DFT results

stannite Cu2HgSnTe4, +0.75% equibiaxial strain in (001)
functional: r2SCAN+D3(BJ)-ATM
strain energy: 0.564 meV per atom
⟨σ∥⟩ (tension positive): 0.406 GPa